At the HSE12s level, the point defect V$_\text{Mg}^{×}$ in Pt$_2$IrY$_3$Mg$_3$ [P31m, no. 157] (27-atom cell) shows a N(E) within ~0.4 eV of E$_F$ of 0.541 states/eV per atom.